DFT results

compound; case; functional; remark; n_s(defect) − n_s(no defect) within the same atom's sphere
amorphous 2:3:1 indium-gallium-zinc oxide; "Ga atom (with a share of the trapped electrons; neighbours O at 1.86, 1.88 and 1.94 Å; nearest metal In at 3.07 Å; 1.67 Å from the defect) at an O vacancy (charge 0; the missing O was bonded to 2 In and 2 Ga; nearest metals Ga at 1.7 Å, In at 1.9 Å, Ga at 2.6 Å, In at 2.7 Å and Ga at 3.6 Å)"; DFT-r2SCAN; a learned potential made the glass; 0.08
amorphous 3:1:2 indium-gallium-zinc oxide; "Ga atom (with a share of the trapped electrons; neighbours O at 1.88, 1.90 and 1.93 Å; nearest metal Zn at 2.41 Å; 2.97 Å from the defect) at interstitial H (charge -1; as a hydroxyl; nearest metals Ga at 2.3 Å, In at 2.6 Å, In at 2.8 Å, In at 2.8 Å and Ga at 3.0 Å)"; DFT-r2SCAN; "a learned potential made the glass; it may ionize in a larger cell; metals trap two of the electrons, and in HSE06 such forms are almost never as stable as charge +1"; 0.09